{"formula": "CdCu2GeS4", "sg": "P-42c", "xc": "the Wannier-Mott model (on r²SCAN's masses and permittivity)", "effective Bohr radius of the Mott-Wannier exciton [angstrom]": 42.9, "Wannier-Mott exciton binding energy [eV]": 0.020}
{"formula": "PYb2", "sg": "R-3m", "xc": "the free ion's multiplets", "effective magnetic moment of the free f ion at 300 K [Bohr magnetons]": 0.00}
{"formula": "Cl4GaNa", "sg": "I-4", "xc": "r²SCAN+rVV10", "formation enthalpy [eV per atom]": -1.6}
{"formula": "AsCa3P", "sg": "R-3", "case": "start: r²SCAN", "xc": "derived from G₀W₀@r²SCAN", "calculated absolute difference between the G0W0 band gap and 2.3 eV [eV]": 0.09}
{"formula": "AsLiPt", "sg": "F-43m", "xc": "r2SCAN", "formation enthalpy [eV per atom]": -0.6}
{"formula": "MnSbS2Cl", "sg": "Pnma", "xc": "r²SCAN+rVV10", "density [g cm⁻³]": 4.22, "ΔE vs. competing phases [meV per atom]": -29, "cohesive energy per atom [eV per atom]": 3.65}
{"formula": "Nd2Ti2O7", "sg": "I-42d", "xc": "r2SCAN", "ε_∞": 5.43, "lowest optical phonon frequency at Γ [cm^-1]": -39, "highest Γ-point phonon frequency including LO–TO splitting [cm^-1]": 749}
{"formula": "3R-Ta2CS2", "sg": "R-3m", "xc": "r2SCAN", "plasma energy (minimum over polarisation directions) [eV]": 1.57, "integrated solar absorptance A_sol of an optically flat surface [%]": 51, "plasmonic figure of merit −ε′/ε″ at 633 nm": 0.00, "reflectivity R(λ = 633 nm) [%]": 22, "T_vis (daylight, 10 nm thick film) [%]": 59}
{"formula": "La2NiOsSi6", "sg": "P4mm", "xc": "r²SCAN+rVV10", "formation enthalpy [eV per atom]": -0.7}
{"formula": "BGaO5Zn2", "sg": "Pbam", "xc": "r2SCAN", "net spin moment [Bohr magnetons per atom]": 0.0}
{"formula": "CaLiSb", "sg": "P6_3mc", "xc": "r2SCAN", "formation enthalpy [eV per atom]": -1.1}
{"formula": "BiBrF2", "sg": "Pmmn", "xc": "r²SCAN+rVV10", "density [g cm⁻³]": 6.61, "cohesive energy per atom [eV per atom]": 3.44}